ωB97M-V/SMD//B3LYP-D4 run on first intermediate in the aqueous cleavage of the Si-H bond of SiH3-H by OH⁻ with N(CH3)4⁺, 3 further explicit waters, etchant at 1 mol/L, its parts already together, associative path; at this point: adduct finished: Wiberg bond index of the Si–H bond to the leaving group = 0.90, IAO partial charge of the central Si = 0.66 e, IAO-derived partial atomic charge on the H being displaced = -0.21 e, Wiberg bond index of the newly formed Si–O bond = 0.34